Simulation summary

an O vacancy holding one H in amorphous InGaZnO4 of low density (4.75 g/cm³), mean over sites by HSE06 hybrid DFT (remark: a learned potential made the glass; not checked against measurements) → reaction energy per H of filling the vacancy from H2 gas (negative if favourable) (charge 0 when empty and +1 when filled, Fermi level at the conduction band minimum) -0.03 eV, reaction energy per H of filling the vacancy from H2 gas (negative if favourable) (charge +2 when empty and +1 when filled, Fermi level at the conduction band minimum) -1.00 eV
O vacancy holding two H in amorphous In-Zn oxide (In:Zn = 1:3), mean across sites by r2SCAN meta-GGA (remark: a learned potential made the glass; not checked against measurements) → reaction energy per H of filling the vacancy from H2 gas (negative if favourable) (charge 0 when empty and 0 when filled, Fermi level at the conduction band minimum) 0.16 eV, reaction energy per H of filling the vacancy from H2 gas (negative if favourable) (charge +2 when empty and 0 when filled, Fermi level at the conduction band minimum) 0.65 eV
an O vacancy holding one H in amorphous Ga2O3, mean over sites by DD-PBE0 (remark: a learned potential made the glass; not checked against measurements) → reaction energy per H of filling the vacancy from H2 gas (negative if favourable) (charge 0 when empty and +1 when filled, Fermi level at the conduction band minimum) 0.74 eV, reaction energy per H of filling the vacancy from H2 gas (negative if favourable) (charge +2 when empty and +1 when filled, Fermi level at the conduction band minimum) -1.82 eV
O vacancy filled by one H in amorphous In-Ga-Zn oxide, In:Ga:Zn atomic ratio 1:1:2, mean across sites by HSE06 (relaxed in HSE06) (remark: a learned potential made the glass; not checked against measurements) → reaction energy per H of filling the vacancy from H2 gas (negative if favourable) (charge 0 when empty and +1 when filled, Fermi level at the conduction band minimum) -0.17 eV, reaction energy per H of filling the vacancy from H2 gas (negative if favourable) (charge +2 when empty and +1 when filled, Fermi level at the conduction band minimum) -0.58 eV
V_O+2H complex in a-InGaZnO (In:Ga:Zn = 2:1:2), mean across sites by HSE06 hybrid DFT (remark: a learned potential made the glass; not checked against measurements) → reaction energy per H of filling the vacancy from H2 gas (negative if favourable) (charge 0 when empty and 0 when filled, Fermi level at the conduction band minimum) 0.17 eV, reaction energy per H of filling the vacancy from H2 gas (negative if favourable) (charge +2 when empty and 0 when filled, Fermi level at the conduction band minimum) 0.21 eV
O vacancy holding two H in amorphous In-Zn oxide (In:Zn = 2:1), mean across sites by DD-PBE0 (remark: a learned potential made the glass; not checked against measurements) → reaction energy per H of filling the vacancy from H2 gas (negative if favourable) (charge 0 when empty and 0 when filled, Fermi level at the conduction band minimum) 0.19 eV, reaction energy per H of filling the vacancy from H2 gas (negative if favourable) (charge +2 when empty and 0 when filled, Fermi level at the conduction band minimum) 0.40 eV
an O vacancy holding one H in amorphous In-Zn oxide (In:Zn = 1:2), mean over sites by HSE06 hybrid DFT (remark: a learned potential made the glass; not checked against measurements) → reaction energy per H of filling the vacancy from H2 gas (negative if favourable) (charge 0 when empty and +1 when filled, Fermi level at the conduction band minimum) -0.59 eV, reaction energy per H of filling the vacancy from H2 gas (negative if favourable) (charge +2 when empty and +1 when filled, Fermi level at the conduction band minimum) -0.25 eV
O vacancy occupied by a single H atom in a-In2O3, mean across sites by HSE06 (relaxed in HSE06) (remark: a learned potential made the glass; not checked against measurements) → reaction energy per H of filling the vacancy from H2 gas (negative if favourable) (charge +2 when empty and +1 when filled, Fermi level at the conduction band minimum) 0.23 eV
single H trapped at an O vacancy in amorphous In–Ga–O with an In:Ga cation ratio of 1:5, mean across sites by HSE06 hybrid DFT (remark: a learned potential made the glass; not checked against measurements) → reaction energy per H of filling the vacancy from H2 gas (negative if favourable) (charge 0 when empty and +1 when filled, Fermi level at the conduction band minimum) -0.01 eV, reaction energy per H of filling the vacancy from H2 gas (negative if favourable) (charge +2 when empty and +1 when filled, Fermi level at the conduction band minimum) -0.92 eV
V_O+2H complex in a-InGaZnO (In:Ga:Zn = 3:2:1), mean across sites by r2SCAN meta-GGA (remark: a learned potential made the glass; not checked against measurements) → reaction energy per H of filling the vacancy from H2 gas (negative if favourable) (charge 0 when empty and 0 when filled, Fermi level at the conduction band minimum) 0.11 eV, reaction energy per H of filling the vacancy from H2 gas (negative if favourable) (charge +2 when empty and 0 when filled, Fermi level at the conduction band minimum) 0.34 eV
O vacancy holding two H in amorphous Ga-Zn oxide (Ga:Zn = 1:2), mean across sites by DD-PBE0 (remark: a learned potential made the glass; not checked against measurements) → reaction energy per H of filling the vacancy from H2 gas (negative if favourable) (charge 0 when empty and 0 when filled, Fermi level at the conduction band minimum) -0.03 eV, reaction energy per H of filling the vacancy from H2 gas (negative if favourable) (charge +2 when empty and 0 when filled, Fermi level at the conduction band minimum) -0.98 eV
O vacancy filled by one H in amorphous In-Ga-Zn oxide, In:Ga:Zn atomic ratio 4:1:1, mean across sites by HISS (remark: a learned potential made the glass; not checked against measurements) → reaction energy per H of filling the vacancy from H2 gas (negative if favourable) (charge 0 when empty and +1 when filled, Fermi level at the conduction band minimum) -0.43 eV, reaction energy per H of filling the vacancy from H2 gas (negative if favourable) (charge +2 when empty and +1 when filled, Fermi level at the conduction band minimum) -0.31 eV
an O vacancy holding one H in amorphous In-Zn oxide (In:Zn = 5:1), mean over sites by HISS (remark: a learned potential made the glass; not checked against measurements) → reaction energy per H of filling the vacancy from H2 gas (negative if favourable) (charge +2 when empty and +1 when filled, Fermi level at the conduction band minimum) -0.45 eV, reaction energy per H of filling the vacancy from H2 gas (negative if favourable) (charge 0 when empty and +1 when filled, Fermi level at the conduction band minimum) -0.78 eV
single H trapped at an O vacancy in amorphous In–Ga–O with an In:Ga cation ratio of 2:1, mean across sites by HSE06 (relaxed in HSE06) (remark: a learned potential made the glass; not checked against measurements) → reaction energy per H of filling the vacancy from H2 gas (negative if favourable) (charge 0 when empty and +1 when filled, Fermi level at the conduction band minimum) -0.60 eV
O vacancy filled by one H in amorphous In-Ga-Zn oxide, In:Ga:Zn atomic ratio 5:1:3, 3-site average, local environment 2 In + 2 Zn by HSE06 hybrid DFT (remark: a learned potential made the glass; not checked against measurements) → reaction energy per H of filling the vacancy from H2 gas (negative if favourable) (charge +2 when empty and +1 when filled, Fermi level at the conduction band minimum) -0.16 eV
single H trapped at an O vacancy in amorphous Ga–Zn–O with an Ga:Zn cation ratio of 5:1, 4-site average, local environment 2 Ga + 1 Zn by HSE06 hybrid DFT (remark: a learned potential made the glass; not checked against measurements) → reaction energy per H of filling the vacancy from H2 gas (negative if favourable) (charge 0 when empty and +1 when filled, Fermi level at the conduction band minimum) 0.56 eV, reaction energy per H of filling the vacancy from H2 gas (negative if favourable) (charge +2 when empty and +1 when filled, Fermi level at the conduction band minimum) -1.04 eV